Calculated properties

| Formula | Space group | System | Method | Result | measured |
|---|---|---|---|---|---|
| WO2Cl2 | Cc | - | r2SCAN+D4 | volume 21 Å³ per atom | - |
| TiSn6O8 | I-4 | (100) surface | r2SCAN+rVV10 | surface energy 0.5 J/m² | - |
| LaV3O9 | C222_1 | - | r²SCAN | density 3.44 g/cm³; energy above competing phases 34 meV/atom; cohesive energy 6.16 eV/atom | - |
| ZnTiN2 | Pna2_1 | - | G0W0@r2SCAN (with r2SCAN's spin-orbit coupling added) | computed least direct gap by G0W0 with spin-orbit coupling 4.03 eV; computed excess of the least direct gap over the band gap by G0W0 with spin-orbit coupling 0.42 eV | - |
| ordered HfGeTe0.5Se0.5 | P4mm | - | r2SCAN+rVV10 | computed band gap 0.0 eV | - |
| Gd12Al12O35 | Pm | - | HSE | computed band gap with spin-orbit coupling 3.12 eV | - |
| RbNbS2 | P6_3/mmc | - | r²SCAN | bulk modulus 75 GPa | - |
| As15NF80 | P-6m2 | - | rev-vdW-DF2 | formation energy -2.0 eV per atom | - |
| LaMg2P2 | P-3m1 | - | r²SCAN | volume 22 Å³ per atom | - |
| Co2Si | Pnma | - | r2SCAN, quasi-harmonic to first order | mean linear thermal expansion at 300 K by r2SCAN 10.3 10⁻⁶/K; mean linear thermal expansion from 300 to 1000 K by r2SCAN 11.3 10⁻⁶/K; mean Grüneisen parameter at 300 K by r2SCAN 1.96; thermal pressure coefficient at 300 K by r2SCAN 6.89 MPa/K | linear thermal expansion coefficient = 9.4 10⁻⁶/K |
| ordered ZnIn2Se3.75S0.25 | R3m | - | r²SCAN | binding energy of a hydrogen-like donor 4.9 meV; orbital radius of a hydrogen-like donor 97.9 Å; static permittivity that screens a point charge 15.0 | - |
| SrSc2S4 | Cmcm | - | r²SCAN | magnetic moment 0.0 μB per atom | - |